Simulation summary

CuZn₂AlTe₄ in I4̄2m / r²SCAN / static dielectric constant 10.4
MgGa2Se2S2 in R-3m / r2SCAN+rVV10 / static dielectric constant 9.1